Computed values

Crystal & Symmetry & System & Method & Remark & Result \\
\hline
ordered K$_{0.5}$Na$_{0.5}$SnCl$_3$ & R3, #146 & neutral vacant chlorine site ($\mathrm{Va_{Cl}}$) (site 1 of 2), 30-atom supercell, referenced to the pure elements & DFT (LDA) & doubtful: it includes the strain energy of another functional's geometry & formation enthalpy 3.54 eV \\
Cu$_3$PtZn$_4$ & Pmma, #51 & neutral carbon interstitial ($\mathrm{C_{i}}$), supercell size: 32 atoms & DFT-HSE06 & - & density of electronic states g(E) within roughly 0.4 eV on either side of the Fermi level 0.222 states/eV per atom \\
Ag$_4$CuZn$_5$ (110) & P4/mmm, #123 & 8.3 Å thin film & vdW-DF-C09 & - & vacuum work function 4.23 eV \\
ordered Ga$_{0.2}$Al$_{0.8}$P$_{0.2}$As$_{0.8}$ & Cm, #8 & - & DFT-HSE06 & - & formation enthalpy -0.61 eV/atom \\
NiSiW (001) & Pnma, #62 & 3.5 Å thin film & DFT-HSE06 & doubtful: it includes the strain energy of another functional's geometry & surface formation energy 2.60 J m⁻² \\
FeIrRuSi (110) & F-43m, #216 & 8.3 Å thin film & DFT-HSE06 & - & calculated band gap E$_g$ 0.00 eV \\
Nb$_2$Pt$_3$ & C2/m, #12 & - & DFT-r2SCAN & - & length of lattice vector a 4.891 Å; lattice parameter b 14.29 Å; cell length c 2.801 Å \\
In3GaSe4 & Cm & sheet, 1 layer & HISS+SOC & doubtful & hole effective mass (harmonic mean over directions) 6.381 mₑ \\
BiCuPtS$_3$ & P2$_1$2$_1$2$_1$, #19 & - & HISS & - & calculated E$_g$^dir 1.837 eV \\
Pd8Cu3 & C2/m & - & DFT-PBEsol & - & calculated band gap E$_g$ 0.00 eV \\
TlCdInBr6 & P312 & - & DFT-PBEsol & - & formation enthalpy -0.97 eV/atom \\
GaSb$_3$Te$_4$Y$_8$ & R-3m, #166 & neutral boron interstitial ($\mathrm{B_{i}}$), 32-atom supercell, referenced to the pure elements & DFT-r2SCAN & - & formation enthalpy 2.08 eV \\